Calculations on the ligand transfer F* + Si(CH3)4 → CH3* + SiF(CH3)3, which hands CH3 to a top Li atom (originally bonded to 5 F) on LiF(100) (1.18 nm² cell) with r2SCAN+rVV10 yield a C-Li distance at the transition state (a bond that the reaction forms) of 2.08 Å, a Si-F distance at the transition state (a bond that the reaction forms) of 1.70 Å, a Si-C distance at the transition state (a bond that the reaction breaks) of 3.22 Å, a F-Li distance at the transition state (a bond that the reaction breaks) of 2.43 Å and a lower bound on the transition state's imaginary frequency of 73 cm-1.